First-principles data

Q: What does r2SCAN meta-GGA give for monoclinic Zr4HfWN6 (C2/m, no. 12)?
A: The average nearest-neighbor distance at the 4-coordinate W site is 2.087 angstrom.

Q: What does DFT (PBEsol) give for monoclinic Ti2NbWC3 (Cm, no. 8)?
A: The average nearest-neighbor distance at the 4-coordinate W site is 2.112 angstrom.